Calculated properties

Si(100)-(2×1) passivated with one F per dimer atom (two per dimer), etch step (*Si)SiF3 + Cl(g) → *Si• + SiClF3(g) (Cl• breaking the last Si-Si back bond; once the site has reacted with 2 F2), lateral cell area of 1.18 nm² by r2SCAN+rVV10 (remark: not checked against measurements; without the halogen atom's spin-orbit coupling) -> pre-reaction adsorption energy, negative for a bound state -0.17 eV, ΔE_rxn (separated reactants → separated products) -2.35 eV
α-cristobalite SiO2(101) with 4.9 Q3 silanols (single Si-OH) per nm², reaction O-Fe(iPr-amd)* + H2O → O-Fe(OH)* + HiPr-amd (co-reactant's ligand exchange; following O-H* + Fe(iPr-amd)2 → O-Fe(iPr-amd)* + HiPr-amd; the grafted Fe is bonded to one O and one OH of the surface; iPr-amd = N,N'-diisopropylacetamidinato), 1.63 nm² slab cell by HSE06-D3(BJ)//r2SCAN+rVV10 (remark: not checked against measurements) -> adsorption energy prior to reaction, negative for binding -0.79 eV, ΔE_rxn from the separated reactants to the separated products 0.81 eV, energy of the separated products relative to the separated reactants, at the best site found 0.40 eV, reaction energy excluding product desorption (separated reactants to adsorbed products) -0.99 eV, desorption energy of the gas-phase product 1.81 eV
amorphous Si3N4 with 4.3 F and 4.3 NH per nm², etch step (*N)SiF3 + Cl(g) → *N• + SiClF3(g) (Cl• breaking the last Si-N back bond, from the Si side; once the site has reacted with 2 HF), four-coordinate silicon site, initial bond distances 1.57, 1.58 and 1.58 Å to fluorine and 1.67 Å to nitrogen, 1.16 nm² cell by rev-vdW-DF2//r2SCAN+rVV10 (remark: not checked against measurements; one patch of a glass that a learned potential made; one site of one small amorphous model; the surface is metastable, as it has a lower form; without the halogen atom's spin-orbit coupling) -> pre-reaction adsorption energy, negative for a bound state -1.26 eV
Ge(110), with one H on each top Ge atom, etch step (*Ge)(*GeH)2GeBr + HBr(g) → (*GeH)2GeBr2 + *GeH (HBr breaking the Ge-Ge back bond), 1.36 nm² cell by rev-vdW-DF2//r2SCAN+rVV10 (remark: not checked against measurements) -> pre-reaction adsorption energy (negative = favorable) -0.23 eV, E(product) − E(separated reactants) -0.26 eV